DFT results

Task: estimate the transition-state theory on ωB97M-V//r²SCAN+rVV10 result for the reaction O-H* + Ru(PhEt)(Et-chd) → O-Ru(PhEt)(Et-chd·H)* (Ru(PhEt)(Et-chd) = (1-ethyl-1,4-cyclohexadiene)(ethylbenzene)ruthenium) on amorphous SiO2 surface with an OH density of 4.1 nm⁻² (1.45 nm² cell, gas at 10 Pa) (remark: r2SCAN+rVV10 missed its lab check on sticking probabilities; a higher saddle may lie on the way; a lower path may exist; an approximate top, which may be no true saddle; one patch of a glass that a learned potential made; the slab has a lower form).
Answer: log k_b (base 10, backward reaction, s⁻¹) at 250 °C 8.2

Task: estimate the transition-state theory on ωB97M-V//r²SCAN+rVV10 result for the reaction MoF6 → MoF5* + F* (with one of the surface's OH pulled off it and onto the Mo, so that the unit has no bond to the surface) on amorphous MoO3 with 4.1 × 10¹⁴ OH/cm² (model of Mo native oxide) (1.46 nm² cell, gas at 10 Pa) (remark: r2SCAN+rVV10 missed its lab check on sticking probabilities; a product has no bond to the surface, and might desorb; from a constrained structure, not a true saddle; one patch of a glass that a learned potential made; with estimated vibrations).
Answer: log k_b (base 10, backward reaction, s⁻¹) at 250 °C 6.1

Q: What does transition-state theory on ωB97M-V//r²SCAN+rVV10 give for the reaction O-H* + SiCl4 → O-SiCl3* + HCl on amorphous Al2O3 with 7.2 OH per nm² (1.11 nm² cell, gas at 10 Pa) (remark: r2SCAN+rVV10 missed its lab check on sticking probabilities; a higher saddle may lie on the way; one patch of a glass that a learned potential made; other bonds change too; the slab has a lower form)?
A: The log k_b (base 10, backward reaction, s⁻¹) at 250 °C is 3.2 and the log10 of the reactive sticking probability at 250 °C is 0.0.

Q: What does transition-state theory on optB88-vdW//r²SCAN+rVV10 give for the reaction RuO4 → RuO3* + O* at a full inhibitor layer of methanethiol (bound by MeSH → CH3S* + ½ H2; 6.3 per nm²), less one molecule per cell, on bare Ru(0001) (1.57 nm² cell, gas at 10 Pa) (remark: not checked against measurements; from a constrained structure, not a true saddle; its electronic state is in doubt; the inhibitors move aside, over an unknown barrier; with estimated vibrations)?
A: The log k_b (base 10, backward reaction, s⁻¹) at 250 °C is 2.6.

Q: What does transition-state theory on optB88-vdW//r²SCAN+rVV10 give for the reaction Ru(EtCp)2 → C14H17Ru* + H* (by C-H scission; Ru(EtCp)2 = bis(ethylcyclopentadienyl)ruthenium) on clean Mo(110) surface (1.12 nm² cell, gas at 10 Pa) (remark: r2SCAN+rVV10 missed its lab check on sticking probabilities; crowded by its periodic images)?
A: The log k_b (base 10, backward reaction, s⁻¹) at 250 °C is 1.3 and the log10 of the reactive sticking probability at 250 °C is 0.0.

Q: What does transition-state theory on ωB97M-V//r²SCAN+rVV10 give for the reaction [C6H6N]* + HfI4 → I* + [C6H6N]HfI3 at a full inhibitor layer of aniline (bound by aniline + OH* → C6H6N* + H2O; 4.2 per nm²), less one molecule per cell, on amorphous HfO2 with 6.7 OH per nm² (1.19 nm² cell, gas at 10 Pa) (remark: not checked against measurements; from a constrained structure, not a true saddle; in the adsorbed product the ligand only bridges to the surface; one patch of a glass that a learned potential made; the constraint may raise the top; with estimated vibrations)?
A: The log k_b (base 10, backward reaction, s⁻¹) at 250 °C is 10.8.

Q: What does transition-state theory on optB88-vdW//r²SCAN+rVV10 give for the reaction O-H* + Hf(NO3)4 → O-Hf(NO3)3* + HNO3 on TiN(111), with a full layer of O in the places of the next N, and H on one O in three (0.93 nm² cell, gas at 10 Pa) (remark: r2SCAN+rVV10 missed its lab check on sticking probabilities; a lower path may exist)?
A: The log k_b (base 10, backward reaction, s⁻¹) at 250 °C is 11.2 and the log10 of the reactive sticking probability at 250 °C is -0.9.

Q: What does transition-state theory on rev-vdW-DF2//r²SCAN+rVV10 give for the reaction [C6H6N]* + Hf(NMe2)4 → NMe2* + [C6H6N]Hf(NMe2)3 (Hf(NMe2)4 = tetrakis(dimethylamido)hafnium) at a full inhibitor layer of aniline (bound by aniline + OH* → C6H6N* + H2O; 3.6 per nm²), less one molecule per cell, on w-CoO(0001) with a bridging OH density of 5.7 × 10¹⁴ cm⁻² (Co native oxide model) (1.40 nm² cell, gas at 10 Pa) (remark: not checked against measurements; a higher saddle may lie on the way; from a constrained structure, not a true saddle; in the adsorbed product the ligand only bridges to the surface; the products lie above the transition state; the top may be a constrained point on the way into the layer; this method nearly closes the oxide's gap; with estimated vibrations)?
A: The log k_b (base 10, backward reaction, s⁻¹) at 250 °C is 11.2.

Q: What does transition-state theory on r²SCAN+rVV10 give for the reaction HfCp(NMe2)3 → C11H22HfN3* + H* (by C-H scission; HfCp(NMe2)3 = (cyclopentadienyl)tris(dimethylamido)hafnium) at a full inhibitor layer of CF3COOH (bound by CF3COOH → C2O2F3* + ½ H2; 6.1 per nm²), less one molecule per cell, on clean Cu(111) surface (1.48 nm² cell, gas at 10 Pa) (remark: not checked against measurements; a product has no bond to the surface, and might desorb; an unconfirmed saddle; the inhibitors move aside, over an unknown barrier; with estimated vibrations)?
A: The log k_b (base 10, backward reaction, s⁻¹) at 250 °C is -1.5.

Q: What does transition-state theory on rev-vdW-DF2//r²SCAN+rVV10 give for the reaction MoCl5 → MoCl4* + Cl* at a full inhibitor layer of 1-hexyne (bound by BuCCH → C6H9* + ½ H2; 5.4 per nm²), less one molecule per cell, on bare W(110) (1.48 nm² cell, gas at 10 Pa) (remark: not checked against measurements; an unconfirmed saddle; other bonds change too; the inhibitors move aside, over an unknown barrier; the top may be a constrained point on the way into the layer; with estimated vibrations)?
A: The log k_b (base 10, backward reaction, s⁻¹) at 400 °C is 11.4.

Q: What does transition-state theory on r²SCAN+rVV10 give for the reaction N-H* + MoCl5 → N-MoCl4* + HCl at a full inhibitor layer of 2,2,6,6-tetramethyl-3,5-heptanedione (enol) (bound by Hthd + NH2* → C11H19O2* + NH3; 1.7 per nm²) on amorphous Si3N4, surface groups: 4.3 NH2/nm² + 4.3 NH/nm² (1.16 nm² cell, gas at 10 Pa) (remark: not checked against measurements; a higher saddle may lie on the way; from a constrained structure, not a true saddle; its edge-sharing tetrahedra may be unusually reactive; one patch of a glass that a learned potential made; the by-product is still bonded; the slab has a lower form; with estimated vibrations)?
A: The log k_b (base 10, backward reaction, s⁻¹) at 400 °C is 11.3.

Task: estimate the transition-state theory on rev-vdW-DF2//r²SCAN+rVV10 result for the reaction Ru(tmm)(CO)3 → Ru(tmm)(CO)2* + CO* (with further changes of bonds; Ru(tmm)(CO)3 = tricarbonyl(trimethylenemethane)ruthenium) on clean NiSi(010) (Pnma setting, b the shortest axis) (1.13 nm² cell, gas at 10 Pa) (remark: this method missed its lab check on sticking probabilities; a lower, reacted state exists; other bonds change too; the slab has a lower form).
Answer: log k_b (base 10, backward reaction, s⁻¹) at 250 °C 7.0

Q: What does transition-state theory on optB88-vdW//r²SCAN+rVV10 give for the reaction Hf(NMe2)4 → C8H23HfN4* + H* (by C-H scission; Hf(NMe2)4 = tetrakis(dimethylamido)hafnium) at a full inhibitor layer of aniline (bound by aniline → C6H6N* + ½ H2; 4.3 per nm²), less one molecule per cell, on clean NiAl (110) facet (0.92 nm² cell, gas at 10 Pa) (remark: not checked against measurements; a product has no bond to the surface, and might desorb; with estimated vibrations)?
A: The log k_b (base 10, backward reaction, s⁻¹) at 250 °C is 6.3.

Task: estimate the transition-state theory on HSE06-D3(BJ)//r²SCAN+rVV10 result for the reaction [C2H5O]* + Hf(NMe2)4 → NMe2* + [C2H5O]Hf(NMe2)3 (Hf(NMe2)4 = tetrakis(dimethylamido)hafnium) at a full inhibitor layer of ethanol (bound by EtOH + OH* → C2H5O* + H2O; 4.7 per nm²) on amorphous Ta2O5 with 4.7 OH per nm² (1.27 nm² cell, gas at 10 Pa) (remark: not checked against measurements; from a constrained structure, not a true saddle; in the adsorbed product the ligand only bridges to the surface; one patch of a glass that a learned potential made; the products lie above the transition state; the slab has a lower form; with estimated vibrations).
Answer: log k_b (base 10, backward reaction, s⁻¹) at 250 °C 3.6